Simulation summary

Task: estimate the r2SCAN molecular dynamics result for the recoil ejection of HfCl from the surface of reconstructed clean monoclinic HfO<sub>2</sub>(001) after O → 2 Cl replacement at a density of 2.8 per nm² (kick along the outward normal to the group HfCl as a whole with ligands that it shared with its neighbours, which has 4 Hf-O, 1 Hf-Cl and 1 Cl-Hf bonds to the surface and whose Hf lies 3.39 Å below the highest atom, 1.06 nm² cell at 0 K, one trajectory after a recoil of 17.78 eV, the departing fragment being the kicked atoms with any ligands that hung on them, less any that have broken away) (remark: may be off, as the trajectory didn't conserve energy well).
Answer: magnetic moment within the departing fragment's atomic spheres at 141.91 fs 0.00 Bohr magnetons, magnetic moment within the departing fragment's atomic spheres at 174.72 fs 0.00 Bohr magnetons, magnetic moment within the departing fragment's atomic spheres at 204.72 fs 0.00 Bohr magnetons, magnetic moment within the departing fragment's atomic spheres at 237.72 fs 0.00 Bohr magnetons, magnetic moment within the departing fragment's atomic spheres at 267.72 fs 0.00 Bohr magnetons and magnetic moment within the departing fragment's atomic spheres at 305.36 fs 0.00 Bohr magnetons